DFT results

1. Ag3BaSn2 (space group C2/m, monoclinic), 119Sn Mössbauer resonance: DFT (r2SCAN) site-averaged isomer shift δIS (CaSnO3 or SnO2 reference) 2.01 mm/s
2. AlIrPdZr (space group F-43m, cubic): DFT (r2SCAN) calculated bandgap 0.00 eV
3. ZnGaON (space group Pmc21): DFT (r2SCAN) electron effective mass m* 0.19 m0
4. BiMgO6Pt (space group P4_2nm, tetragonal): DFT (r2SCAN) shear modulus G 70.9 GPa, Young's modulus (Y) 186 GPa, Poisson ratio 0.31, density 8.22 g/cm3, bulk modulus −V(∂P/∂V) 165 GPa, universal anisotropy factor AU 2.3